First-principles data

| Crystal | Symmetry | Case | observed | Method | WF [eV] |
|---|---|---|---|---|---|
| yttrium palladium arsenide YPd5As | P4/mmm, tetragonal | (101) surface plane, top layer half a plane of Pd, then Pd and Pd | - | r2SCAN meta-GGA | 4.22 |
| Ni5O4(AsO4)2(110) slab | C2/m, monoclinic | top layer half a plane of Ni, then O | - | r2SCAN meta-GGA | 6.38 |
| B2 ZrPd | Pm-3m | (100) surface, ending in Zr over Pd | - | r2SCAN meta-GGA | 4.08 |
| calcium nickel zinc silicide CaNiZnSi2 | I-4m2, tetragonal | (001) surface plane, top layer half a plane of Si, then Ca | - | r2SCAN meta-GGA | 4.22 |
| Dy-Fe-Al compound DyFe4Al8 | I4/mmm, tetragonal | (110) surface plane, top layer half a plane of Fe, then 2 Al | - | r2SCAN meta-GGA | 4.23 |
| tetragonal ZrAl3(114) slab | - | top layer ZrAl3, then ZrAl3 | ZrAl3 (phase not stated): work function 3.31 eV (1400 K, approximate) | r2SCAN meta-GGA | 4.26 |
| Y-Zn-Ga compound Y3Zn4Ga4 | Immm, orthorhombic | (121) surface plane, top layer Zn, then Ga | - | r2SCAN meta-GGA | 3.98 |
| lanthanum gold germanide La4Au3Ge | Pmm2, orthorhombic | (011) surface plane, top layer half a plane of Au, then La, La and Ge | - | r2SCAN meta-GGA | 2.78 |
| strontium magnesium silicide SrMgSi2 | Pnma, orthorhombic | (100) surface plane, top layer Sr (out of SrMg), then Si | - | r2SCAN meta-GGA | 2.98 |
| La-Pd-In compound LaPd4In2 | I4/mmm, tetragonal | (001) surface plane, top layer half a plane of In, then LaPd4 | - | r2SCAN meta-GGA | 4.11 |
| barium lanthanum boride Ba3LaB24 | P4/mmm, tetragonal | (001) surface plane, top layer half a plane of Ba, then B, 4 B, B and La | - | r2SCAN meta-GGA | 2.58 |
| Sm-Zn-Al compound SmZn2Al2 | I4/mmm, tetragonal | (001) surface plane, top layer Zn, then 2 Al | - | r2SCAN meta-GGA | 3.91 |
| SmCuSn | P63mc | (0001) surface, ending in Sm over Sn | - | r2SCAN meta-GGA | 3.21 |
| Au-Sn compound Au5Sn | R32, rhombohedral | (11-20) surface plane, top layer Au2Sn, then 3 Au | - | r2SCAN meta-GGA | 4.80 |
| Sc-Fe-Al compound ScFe4Al8 | I4/mmm, tetragonal | (101) surface plane, top layer ScFe2Al2, then Al | - | r2SCAN meta-GGA | 4.18 |
| A15 Nb3Au(110) slab | - | top layer half a plane of Au, then Nb | - | r2SCAN meta-GGA | 4.33 |
| strontium gold aluminum germanide SrAuAl4Ge2 | R-3m, rhombohedral | (10-11) surface plane, top layer Al, then Ge | - | r2SCAN meta-GGA | 4.76 |
| Mg-In-Sn compound Mg2In3Sn3 | Pmmm, orthorhombic | (001) surface plane, top layer half a plane of Sn, then MgIn | - | r2SCAN meta-GGA | 4.24 |
| tetragonal Ni3P(100) slab | - | top layer Ni, then P | - | r2SCAN meta-GGA | 4.77 |
| W-Ru compound WRu3 | Pmm2, orthorhombic | (011) surface plane, top layer Ru, then Ru and W | - | r2SCAN meta-GGA | 4.45 |
| Zr5Al3 | I4/mcm | (110) surface, ending in 2 Zr over Al | Zr5Al3 (phase not stated): work function 3 eV (1550 K, approximate) | r2SCAN meta-GGA | 3.51 |
| vanadium arsenide V3As2 | P4/m, tetragonal | (110) surface plane, top layer half a plane of V, then 2 As | - | r2SCAN meta-GGA | 3.85 |
| strontium palladium phosphide Sr4Pd5P5 | Cmcm, orthorhombic | (010) surface plane, top layer Pd, then P | - | r2SCAN meta-GGA | 3.44 |
| cobalt aluminum silicide Co4Al3Si | P4/mmm, tetragonal | (110) surface plane, top layer Co4Al3Si, then Co4Al3Si | - | r2SCAN meta-GGA | 4.97 |
| yttrium hafnium nitride Y5Hf3N8 | R-3m, rhombohedral | (0001) surface plane, top layer half a plane of Y, then 4 N | - | r2SCAN meta-GGA | 3.47 |
| Nb6Co7 μ phase(01-12) slab | - | top layer Nb2Co2, then Co | - | r2SCAN meta-GGA | 4.19 |
| La2Ni4SnSb3 | P-4m2 | (100) surface, ending in LaNi2Sb2 over LaNi2SnSb | - | r2SCAN meta-GGA | 3.96 |
| cesium thallium oxide Cs9Tl4O3 | I23, cubic | (211) surface plane, top layer Tl, then 2 Cs | - | r2SCAN meta-GGA | 1.69 |
| GeAsTe3(10-1) slab | P2_1/m, monoclinic | top layer Te, then Te and Ge | - | r²SCAN+rVV10 | 4.92 |
| Y-Sc-In compound Y14ScIn | P4/mmm, tetragonal | (100) surface plane, top layer Y2.5In0.5 (out of Y3In), then 4 Y | - | r2SCAN meta-GGA | 3.07 |
| WMnIr6 | P4/mmm | (100) surface, ending in MnIr over 2 Ir | - | r2SCAN meta-GGA | 4.34 |
| gudmundite (FeSbS) | - | (001) surface plane, top layer Sb, then S | - | r2SCAN meta-GGA | 4.68 |